Simulation summary

| formula | symmetry | method | bandgap (r2SCAN, SOC not included) [eV] |
|---|---|---|---|
| C4H14F5N2Sc | Ibam | r2SCAN | 7.26 |
| La11 O24 Y5 | C2 | r2SCAN | 3.56 |
| Mo2 O11 P2 | Pnma | r2SCAN | 3.10 |
| Ca1 O3 Si1 | P21/m | r2SCAN | 5.17 |
| K2PtIn2O6 | C2/m | r2SCAN | 2.66 |
| C19H15BBrNO2 | P-1 | r2SCAN | 2.15 |
| Br2 Ca3 O4 Te1 | Amm2 | r2SCAN | 4.07 |
| C8H5NO3 | P21/c | r2SCAN | 2.04 |